DFT results

At the r²SCAN level, the (10-10) face of Nb3W2Mo4 intermetallic (P-3m1) (thickness t = 15.5 Å) shows a DOS within ~0.2 eV of EF of 0.647 states/eV per atom.
At the LDA level, a thin film exposing the (110) face of ZrAg4 intermetallic (slab thickness ca. 14 Å, Miller indices {210} in the underlying cubic lattice, Au substitution at the outermost Ag positions) shows a DOS within ~0.2 eV of EF of 0.433 states/eV per atom.
At the GGA-PBEsol level, a thin film exposing the (001) face of CoRh2Te4 (cobalt rhodium telluride) (around 12 Å in thickness, indices relative to the ordered structure's axes, outermost Te exchanged for S) shows a DOS within ~0.2 eV of EF of 0.756 states/eV per atom.
According to HSE06+D3(BJ), a sheet of MoReS3Te (Pmn21) (4 layers) (remark: doubtful: the differences between the cells may be largely numerical noise or rounding) has a DOS within ~0.2 eV of EF of 0.466 states/eV per atom.
According to r2SCAN+SOC, the (001) face of ZrRh8Sb2 (zirconium rhodium antimonide) (Immm) (thickness t = 6.1 Å) has a DOS within ~0.2 eV of EF of 1.213 states/eV per atom.
According to r²SCAN, the (010) face of Sr4Ca3Zn2 intermetallic (C2/m) (thickness t = 8.5 Å) has a DOS within ~0.2 eV of EF of 1.182 states/eV per atom.
According to HSE, the (110) face of Hf4MnRh3 intermetallic (P4/mmm) (thickness t = 9.1 Å) has a DOS within ~0.2 eV of EF of 0.380 states/eV per atom.
At the HSE level, the (001) surface of V3CrMn (Cmcm) (8.1 Å film) shows a DOS within ~0.2 eV of EF of 0.492 states/eV per atom.
According to r2SCAN+D4, the (11-20) surface of Al2PAs (R-3m) (5.4 Å film) has a DOS within ~0.2 eV of EF of 0.259 states/eV per atom.
According to optPBE-vdW, the (100) face of ScRhCoSi2 (scandium rhodium cobalt silicide) (I-4m2) (thickness t = 7.7 Å) has a DOS within ~0.2 eV of EF of 0.641 states/eV per atom.
According to r²SCAN, the (100) face of Nb2Ir2In intermetallic (P4/mbm) (thickness t = 3.8 Å) has a DOS within ~0.2 eV of EF of 0.959 states/eV per atom.
At the HSE03 level, Pd6ZnSi (I4/mmm) shows a DOS within ~0.2 eV of EF of 0.359 states/eV per atom.